Formula & Space group & System & Functional & Remark & Result & measured \\
\hline
MgAl$_{2}$O$_{4}$ spinel & - & uniaxially strained by -4.5% along [111] & r²SCAN & - & lowest optical phonon at the zone centre (negative if imaginary) 262.7 cm⁻¹; mean lattice thermal conductivity at 300 K 41.44 W/(m K); lattice thermal conductivity across the c axis at 300 K 39.98 W/(m K); lattice thermal conductivity along the c axis at 300 K 44.34 W/(m K); mean lattice thermal conductivity at 300 K with a single isotope of each element 41.97 W/(m K) & unstrained MgAl2O4 (Fd-3m): thermal conductivity 15 W/(m K) (ceramic); unstrained MgAl2O4 (spinel, Fd-3m): thermal conductivity 15.1 W/(m K) (ceramic), thermal conductivity 14.6 W/(m K) (298 K) \\
TiV3C2N2 & I4/mmm & - & GGA-PBEsol & - & density of states within about 0.2 eV of the Fermi level 0.585 states/eV per atom; shear modulus (Hill average) 212.0 GPa; Young's modulus (Hill average) 522.2 GPa; elastic constant C11 696.5 GPa; elastic constant C12 146.0 GPa; elastic constant C13 145.8 GPa & - \\
HP3-SiS$_{2}$ & - & (110) plane strained biaxially by -0.8% & r²SCAN & - & strain normal to the (110) plane 0.719 % & - \\
ordered Mg$_{0.25}$Cd$_{0.75}$S & R3m, No. 160 & - & HSE & - & calculated smallest direct gap 2.450 eV & - \\
AgIn$_{2}$AsS$_{2}$ & I$\bar{4}$m2, No. 119 & 4 GPa & PBEsol+D3 & - & volume 23.7 Å³/atom & - \\
HfZrMoNi & P4mm, No. 99 & - & MACE-MPA-0 (machine-learned potential) & - & bulk modulus 141 GPa & - \\
Nb$_{2}$ReZn & P4/mmm, No. 123 & - & PET-OMat-S (machine-learned potential) & without LO-TO splitting & top optical phonon 225 cm-1 & - \\
ordered Sr$_{0.5}$Ca$_{0.5}$PdAu$_{4}$ & Imm2, No. 44 & - & PET-OMat-S (machine-learned potential) & - & shear modulus (Hill average) 32.20 GPa; Young's modulus (Hill average) 87.06 GPa; highest zone-centre vibration of the computed cell 190.1 cm⁻¹; energy of mixing from SrPdAu4 and CaPdAu4 in the P-6m2 structure -1.415 meV/atom; Poisson's ratio (Hill average) 0.352; longitudinal speed of sound in a polycrystal 3.331 km/s & - \\
Al$_{4}$BAs$_{3}$Sb$_{2}$ & Cm, No. 8 & - & HSEsol+SOC & - & volume 22.7 Å³/atom & - \\
AlPS$_{4}$ & P222, No. 16 & - & r2SCAN+D3(BJ) & - & calculated smallest direct gap 3.122 eV & - \\
Rb2NaLiSe2 & P-4m2 & - & r²SCAN & - & energy of formation -1.33 eV/atom & - \\
RbVCl$_{3}$ & P6$_{3}$/mmc, No. 194 & - & WC & not the ground state & largest spin moment on one atom 1.879 μB & ordered moment 2.3 μB (for V, extrapolated to 0 K) \\
InAl$_{2}$NAs$_{2}$ & Imm2, No. 44 & (100) plane strained biaxially by -0.75% & r²SCAN & - & volume 19.5 Å³/atom & - \\
SnZr$_{2}$S$_{3}$Se$_{3}$ & P3m1, No. 156 & - & MACE-MPA-0+D3(BJ) (machine-learned potential) & - & lowest optical phonon at the zone centre (negative if imaginary) 19.44 cm⁻¹ & - \\
B$_{4}$P$_{3}$N & Imm2, No. 44 & (010) plane strained biaxially by +3% & LDA & - & energy relative to the unstrained cell 44.56 meV/atom; mean in-plane stress, positive in tension 15.94 GPa & - \\
TaMn$_{2}$ & I4/mmm, No. 139 & - & vdW-DF-cx & - & lowest optical phonon at the zone centre (negative if imaginary) 91.75 cm⁻¹ & - \\
Pd$_{7}$Al & Fm$\bar{3}$m, No. 225 & same cell size and shape as Ag$_{7}$Al & r²SCAN & - & calculated band gap 0.00 eV & - \\
Pd & Fm-3m & +3.6% uniaxial strain along [110] & LDA (VWN) & - & calculated band gap 0.00 eV & unstrained Pd (Fm-3m): band gap 0 eV (a metal, no gap) \\
Zn2HgBeS4 & R3m & - & TASK & - & mean electron mass 0.29 m_e & - \\
Cs$_{3}$RhF$_{6}$ & R$\bar{3}$, No. 148 & - & PET-MAD-S 1.6 (machine-learned potential) & - & bulk modulus 35 GPa & - \\
TaGe$_{2}$ & P6$_{2}$22, No. 180 & - & LDA & - & density of states within about 0.2 eV of the Fermi level 0.368 states/eV per atom & - \\
NbVO$_{5}$ & Ama2, No. 40 & - & DD-PBE0 & - & calculated smallest direct gap 4.654 eV & - \\
Ga$_{2}$AlSb$_{3}$ & P6$_{3}$mc, No. 186 & - & AM05 & - & volume 29.0 Å³/atom & - \\
Cu2InAlS2Se2 & P1 & - & HISS & - & mean electron mass 0.20 m_e & - \\